## Bi4Cu4W7TeO32 (space group P1)
HSE06 results
theoretical SOC-corrected band gap: 1.91 eV
crystallographic density D_x: 7.67 g/cm3
energy relative to competing phases: 40 meV per atom

## Lu16Zr15TiO56 (space group Cm)
HSE06 results
theoretical SOC-corrected band gap: 5.82 eV

## Ba8Sr8ZrTi15O48 (space group I4mm)
r²SCANh results
theoretical SOC-corrected band gap: 3.14 eV
crystallographic density D_x: 5.62 g/cm3
energy relative to competing phases: 8 meV per atom

## Be8Cd8Sn16SbP31 (space group P1)
r²SCANh results
theoretical SOC-corrected band gap: 1.51 eV
crystallographic density D_x: 4.53 g/cm3
energy relative to competing phases: 38 meV per atom

## Zr7TiO16 (space group P1)
HSE06 results
theoretical SOC-corrected band gap: 4.82 eV

## La16Ga16O47Se (space group C2)
HSE06 results
theoretical SOC-corrected band gap: 4.30 eV
crystallographic density D_x: 7.21 g/cm3
energy relative to competing phases: 64 meV per atom

## SrLa9Sn2O18 (space group P-3)
HSE06 results
theoretical SOC-corrected band gap: 3.32 eV
crystallographic density D_x: 5.92 g/cm3
energy relative to competing phases: 36 meV per atom

## Gd3AlTa12O36 (space group Cm)
HSE06 results
theoretical SOC-corrected band gap: 4.94 eV

## Ga35AlSe36 (space group P3m1)
HSE06+D3 results
theoretical SOC-corrected band gap: 1.73 eV
crystallographic density D_x: 5.18 g/cm3
energy relative to competing phases: 2 meV per atom

## Sr15ZnSn16O48 (space group I-42m)
HSE06 results
theoretical SOC-corrected band gap: 3.47 eV
crystallographic density D_x: 6.43 g/cm3
energy relative to competing phases: 19 meV per atom

## Be16Ge8Si8BiP31 (space group P1)
r²SCANh results
theoretical SOC-corrected band gap: 1.30 eV
crystallographic density D_x: 3.19 g/cm3
energy relative to competing phases: 25 meV per atom

## Bi15GaO24 (space group P1)
r²SCANh results
theoretical SOC-corrected band gap: 3.19 eV
crystallographic density D_x: 8.24 g/cm3
energy relative to competing phases: 32 meV per atom